First-principles data

Q: What does PET-OMat-S (machine-learned potential) give for cubic SrPd$_{5}$ (#216)?
A: The Voigt–Reuss–Hill shear modulus is 30.33 GPa, the Young's modulus E in the Hill approximation is 82.91 GPa, the elastic stiffness coefficient c$_{11}$ is 143.5 GPa, the elastic stiffness coefficient c$_{12}$ is 84.14 GPa, the elastic stiffness coefficient c$_{44}$ is 30.77 GPa and the Poisson's ratio (Voigt–Reuss–Hill average) is 0.367.

Q: What does r2SCAN meta-GGA give for orthorhombic BaTi$_{2}$O$_{5}$ (#62) (under biaxial strain of +1.5% in the (100) plane)?
A: The electron band mass is 2.22 m_0.

Q: What does HSE06 hybrid DFT give for rhombohedral CdGd$_{3}$O (#166) (-2% uniaxial strain parallel to [0001])?
A: The electronic density of states near the Fermi level (within about 0.4 eV) is 0.477 states/eV per atom and the maximum local spin moment is 7.082 Bohr magnetons.

Task: estimate the OFR2 result for tetragonal Au$_{4}$Ag$_{4}$Ge (#139).
Answer: formation energy from the elements 0.0 eV atom⁻¹

Q: What does PBEsol+DMFT give for tetragonal Sc$_{2}$FeAl$_{4}$Ge$_{2}$ (#139)?
A: The calculated E$_{gap}$ is 0.0 eV.

Task: estimate the HSE06+D3 result for C18H14O2Se2 (P-1).
Answer: volume per atom 11 Å3/atom

Q: What does rVV10 give for monoclinic MnIrO$_{4}$ (#4)?
A: The formation energy from the elements is -1.2 eV atom⁻¹.

Task: estimate the r2SCAN meta-GGA result for Li2SnGeS4 (Cm) (-1% biaxial strain in the (100) plane).
Answer: calculated minimum direct energy gap 2.461 eV

Q: What does PET-OMAD-S (machine-learned potential) give for trigonal InGa$_{3}$As$_{3}$Sb (#156)?
A: The elastic stiffness coefficient c$_{44}$ is 25.17 GPa, the Poisson's ratio (Voigt–Reuss–Hill average) is 0.275, the Vickers hardness (empirical model) is 4.448 GPa, the speed of sound (longitudinal, polycrystalline) is 4.171 km/s, the speed of sound (shear waves, polycrystal) is 2.325 km/s and the Debye temperature (elastic) is 261.7 K.

Task: estimate the vdW-DF2 result for tetragonal CoPt$_{2}$Ni$_{3}$Si$_{6}$ (#99).
Answer: volume per atom 14 Å3/atom

Q: What does DFT (PBEsol) give for MgCdSe2 (P4/mmm)?
A: The formation energy from the elements is -0.8 eV atom⁻¹.

Task: estimate the DFT (PBEsol) result for tetragonal Li$_{5}$PS (#123).
Answer: elastic stiffness coefficient c$_{13}$ 26.52 GPa, elastic stiffness coefficient c$_{33}$ 73.30 GPa, elastic stiffness coefficient c$_{44}$ 49.94 GPa, Poisson's ratio (Voigt–Reuss–Hill average) 0.158, speed of sound (longitudinal, polycrystalline) 7.560 km/s and speed of sound (shear waves, polycrystal) 4.816 km/s

Task: estimate the r2SCAN+SOC result for cubic TiCoPtZn (#216) (remark: not the ground state).
Answer: net spin moment 0.3 μB/atom

Q: What does HSE06 hybrid DFT give for tetragonal La$_{3}$Ta$_{2}$N$_{5}$O$_{2}$ (#139)?
A: The calculated E$_{gap}$ is 1.3 eV.

Q: What does r2SCAN meta-GGA give for tetragonal AgInSe$_{2}$?
A: The median energy of optical transitions is 4.173 eV.

Task: estimate the HSE06+D3(BJ) result for ZrMo2Se8 (P-3m1).
Answer: calculated E$_{gap}$ 0.6 eV